Task: estimate the rev-vdW-DF2 result for the band of the Ge-H stretch of GeH2 bonded to two Si (the lower in wavenumber of 2 such; one mode per cell) at the reacting site before the step Cl* + H* → HCl(g) (with both atoms from the first of two neighbouring top atoms that aren't dimerised (SiH-Cl and GeH-H); each site atom also has an outer H) on otherwise H-terminated Si(001)-2×1 (2.4 nm² cell).
Answer: bond length averaged over the stretching bonds 1.551 Å

Q: What does rev-vdW-DF2 give for the band of the Si-O stretch of O bonded to two Si (mixed with the O-Si stretch of SiH3 bonded to O; umbrella of SiH3 bonded to O; one mode per cell) at the reacting site before the step O-H* + O-SiH3* → (O)2SiH2* + H2 (earlier: SiH3(NiPr2) binds at O-H and loses NiPr2 as HNiPr2) on a-SiO2 terminated by OH at an areal density of 4.1 nm⁻² (1.5 nm² cell) (remark: one small patch, and a learned potential made the glass)?
A: The bond length averaged over the stretching bonds is 1.642 Å.